First-principles data

N12 run on CN3Nb2Ti2 (110) (P4mm), slab thickness = 10.8 Å (remark: doubtful: it includes the strain energy of another functional's geometry) finished: specific surface energy = 1.33 J m⁻²
r2SCAN+rVV10+SOC run on Mo5V2 (001) (C2/m), slab thickness = 6.8 Å (remark: doubtful: it includes the strain energy of another functional's geometry) finished: specific surface energy = 3.82 J m⁻²
HSE run on Ba2Au6Ge3 (P-62m), (10-10) surface, 13.6 Å film (remark: doubtful: it includes the strain energy of another functional's geometry) finished: specific surface energy = 0.46 J m⁻²
r2SCAN+SOC run on PdTa4 (010) (Fmmm), slab thickness = 4.5 Å (remark: doubtful: it includes the strain energy of another functional's geometry) finished: specific surface energy = 2.43 J m⁻²
vdW-DF3-opt1 run on Au2Pd3Pt (101) (P4/mmm), slab thickness = 13.6 Å (remark: doubtful: it includes the strain energy of another functional's geometry) finished: specific surface energy = 1.83 J m⁻²
mBEEF run on Cl4Cu2KLi (001) (I222), slab thickness = 4.0 Å (remark: doubtful: it includes the strain energy of another functional's geometry) finished: specific surface energy = 0.13 J m⁻²
GGA-PBEsol run on Ga2PtZr2 (100) (P4/mbm), slab thickness = 16.2 Å finished: specific surface energy = 2.07 J m⁻²
BLYP run on Pd8Ta (100) (I4/mmm), slab thickness = 4.1 Å (remark: doubtful: it includes the strain energy of another functional's geometry) finished: specific surface energy = 1.27 J m⁻²
PET-OMAD-S (machine-learned potential) run on TiRuAgAl (I-4m2), (100) surface, 3.7 Å film finished: specific surface energy = 1.65 J m⁻²
r2SCAN+rVV10 run on Al2CaGa (001) (Pnma), slab thickness = 5.6 Å (remark: doubtful: it includes the strain energy of another functional's geometry) finished: specific surface energy = 1.04 J m⁻²
HSE run on Cd4O5Zn (11-20) (R3m), slab thickness = 7.0 Å (remark: doubtful: it includes the strain energy of another functional's geometry) finished: specific surface energy = 0.73 J m⁻²
HISS run on BaIn6Pt4 (001) (I-42m), slab thickness = 10.0 Å (remark: doubtful: it includes the strain energy of another functional's geometry) finished: specific surface energy = 1.19 J m⁻²